## CO adsorption on clean P4_2/mnm SnO$_{2}$(110), associative (non-dissociative) adsorption at 0.78 nm⁻²
r2SCAN+rVV10 results
remark: electrons probably enter the slab's conduction band, so it's sensitive to the cell and method; a lower structure may have been missed; a bond of the surface opens
shortest C-O bond length between adsorbate and surface: 1.33 Å
largest-magnitude change in C-O bond length on adsorption (signed): 0.059 Å

## thiophene adsorbed on bare RuO2(110), coverage 0.85 per nm², intact
vdW-DF2 results
shortest C-O bond length between adsorbate and surface: 1.36 Å

## pyrrole adsorbed on Ir(111), with a quarter layer of O in fcc hollows (2×2), associative (non-dissociative) adsorption at 0.98 nm⁻²
rev-vdW-DF2 results
remark: a bond of the surface opens
shortest C-O bond length between adsorbate and surface: 1.35 Å

## CF$_{2}$ adsorbed at the hydroxylated (001) surface of anatase TiO$_{2}$, with a terminal OH density of 4.7 nm⁻², associative (non-dissociative) adsorption at 0.78 nm⁻²
r2SCAN+rVV10 results
remark: the gap nearly closes, so it's sensitive to the cell and method; the real surface's reconstruction is left out; a bond of the surface opens
shortest C-O bond length between adsorbate and surface: 1.36 Å
largest-magnitude change in C-F bond length on adsorption (signed): 0.065 Å